With r2SCAN+rVV10, we obtain for AgPtSe4 (space group Imma) a silver 4d density of states at the Fermi energy per eV per silver atom of 0.19, a platinum 5d density of states at the Fermi energy per eV per platinum atom of 0.066 and a selenium 4p density of states at the Fermi energy per eV per selenium atom of 0.39.

Calculations on ScIrPtGa (space group Pmmm) with r2SCAN yield a scandium 3d density of states at the Fermi energy per eV per scandium atom of 0.40, an iridium 5d density of states at the Fermi energy per eV per iridium atom of 0.33, a platinum 5d density of states at the Fermi energy per eV per platinum atom of 0.15, a gallium 4s density of states at the Fermi energy per eV per gallium atom of 0.15 and a gallium 4p density of states at the Fermi energy per eV per gallium atom of 0.17.

With r2SCAN+rVV10, we obtain for Na2AcPaSe4 (space group P2/m) an actinium 6d density of states at the Fermi energy per eV per actinium atom of 0.23, an actinium 5f density of states at the Fermi energy per eV per actinium atom of 0.032, a protactinium 6d density of states at the Fermi energy per eV per protactinium atom of 0.62, a protactinium 5f density of states at the Fermi energy per eV per protactinium atom of 1.12 and a selenium 4p density of states at the Fermi energy per eV per selenium atom of 0.032.

Calculations on Ba5Au3 (space group C2/m) with r2SCAN yield a barium 5d density of states at the Fermi energy per eV per barium atom of 1.11 and a gold 5d density of states at the Fermi energy per eV per gold atom of 0.037.

With r2SCAN, we obtain for LaScTaIr2 (space group I-4m2) a lanthanum 5d density of states at the Fermi energy per eV per lanthanum atom of 0.93, a lanthanum 4f density of states at the Fermi energy per eV per lanthanum atom of 0.067, a scandium 3d density of states at the Fermi energy per eV per scandium atom of 0.50, a tantalum 5d density of states at the Fermi energy per eV per tantalum atom of 1.02 and an iridium 5d density of states at the Fermi energy per eV per iridium atom of 0.23.

Calculations on SrFeCoGe2 (space group I-4m2) with r2SCAN yield a strontium 4d density of states at the Fermi energy per eV per strontium atom of 0.15, an iron 3d density of states at the Fermi energy per eV per iron atom of 0.91, a cobalt 3d density of states at the Fermi energy per eV per cobalt atom of 0.57, a germanium 4s density of states at the Fermi energy per eV per germanium atom of 0.028 and a germanium 4p density of states at the Fermi energy per eV per germanium atom of 0.18.

Calculations on BaPt2Zn5 (space group Immm) with r2SCAN yield a barium 5d density of states at the Fermi energy per eV per barium atom of 0.85, a platinum 5d density of states at the Fermi energy per eV per platinum atom of 0.16 and a zinc 3d density of states at the Fermi energy per eV per zinc atom of 0.008.

Calculations on hexagonal Y3Ge5 (space group P-62c) with r2SCAN yield an yttrium 4d density of states at the Fermi energy per eV per yttrium atom of 0.32, a germanium 4s density of states at the Fermi energy per eV per germanium atom of 0.020 and a germanium 4p density of states at the Fermi energy per eV per germanium atom of 0.13.

With r2SCAN, we obtain for MgAu3 (space group Cmcm) a gold 5d density of states at the Fermi energy per eV per gold atom of 0.061.

Calculations on Sc2ZrNiIr2Al3 (space group Amm2) with r2SCAN yield a scandium 3d density of states at the Fermi energy per eV per scandium atom of 0.73, a zirconium 4d density of states at the Fermi energy per eV per zirconium atom of 0.92, a nickel 3d density of states at the Fermi energy per eV per nickel atom of 0.48, an iridium 5d density of states at the Fermi energy per eV per iridium atom of 0.44 and an aluminum 3p density of states at the Fermi energy per eV per aluminum atom of 0.52.

With r2SCAN, we obtain for Sc11Ir4Ga9 (space group Cmmm) a scandium 3d density of states at the Fermi energy per eV per scandium atom of 0.60, an iridium 5d density of states at the Fermi energy per eV per iridium atom of 0.24, a gallium 4s density of states at the Fermi energy per eV per gallium atom of 0.020 and a gallium 4p density of states at the Fermi energy per eV per gallium atom of 0.27.

With r2SCAN, we obtain for ZrRu6Ga5 (space group Cmmm) a zirconium 4d density of states at the Fermi energy per eV per zirconium atom of 0.22, a ruthenium 4d density of states at the Fermi energy per eV per ruthenium atom of 1.32, a gallium 4s density of states at the Fermi energy per eV per gallium atom of 0.024 and a gallium 4p density of states at the Fermi energy per eV per gallium atom of 0.16.

With r2SCAN, we obtain for Co2Ni9Zn (space group P4/mmm) a cobalt 3d density of states at the Fermi energy per eV per cobalt atom of 1.00, a nickel 3d density of states at the Fermi energy per eV per nickel atom of 0.64 and a zinc 3d density of states at the Fermi energy per eV per zinc atom of 0.014.

Calculations on Y2Fe2RhIr2B4 (space group Fmmm) with r2SCAN yield an yttrium 4d density of states at the Fermi energy per eV per yttrium atom of 0.63, an iron 3d density of states at the Fermi energy per eV per iron atom of 0.43, a rhodium 4d density of states at the Fermi energy per eV per rhodium atom of 0.45, an iridium 5d density of states at the Fermi energy per eV per iridium atom of 0.24 and a boron 2p density of states at the Fermi energy per eV per boron atom of 0.17.

Calculations on Ca3Pd9B2Bi (space group P-3m1) with r2SCAN yield a calcium 3d density of states at the Fermi energy per eV per calcium atom of 0.093, a palladium 4d density of states at the Fermi energy per eV per palladium atom of 0.082, a boron 2p density of states at the Fermi energy per eV per boron atom of 0.17, a bismuth 6s density of states at the Fermi energy per eV per bismuth atom of 0.009 and a bismuth 6p density of states at the Fermi energy per eV per bismuth atom of 0.20.

Calculations on MgInGa2 (space group Cmcm) with r2SCAN yield an indium 5s density of states at the Fermi energy per eV per indium atom of 0.15, an indium 5p density of states at the Fermi energy per eV per indium atom of 0.23, a gallium 4s density of states at the Fermi energy per eV per gallium atom of 0.084 and a gallium 4p density of states at the Fermi energy per eV per gallium atom of 0.39.